Computed values

| Compound | System | Theory | Remark | Result |
|---|---|---|---|---|
| silicon dangling bond with three silicon back bonds near the interface of HfO2 on SiO2/Si(001) | 0.6 Å into the Si from interface 4, the lower (001) face of Si against SiO2, total charge 0, reaction: Si• + NH3 → Si-NH2 + H | DFT-r2SCAN | one path at one site in one model; the released atom ends up bonded, not free; the bonds that change differ from those named; not checked against measurements | initial-state energy, E_IS, with the lone neutral dangling bond and NH3 in the gas phase as the energy zero -0.16 eV; TS energy referenced to the separated reactants, neutral dangling bond and gas-phase NH3 1.18 eV |
| silicon dangling bond with two O back-bonds and one Si back-bond near the SiO2/Si(110) interface | 1.4 Å into the amorphous SiO2 from interface 1, total charge 0, reaction: Si• + NH3 → Si-NH2 + H | DFT-r2SCAN | one path at one site in one model; the released atom ends up bonded, not free; an end point may not be fully relaxed; not checked against measurements | initial-state energy, E_IS, with the lone neutral dangling bond and NH3 in the gas phase as the energy zero 0.22 eV |